Calculated properties

Calculations on hcp Al (space group P63/mmc) (-1.6% uniaxial strain along [0001]) with r2SCAN+D3(BJ) yield a density of states within about 0.2 eV of the Fermi level of 0.384 states/eV per atom and a mean Fermi velocity of 14.85 10⁵ m/s.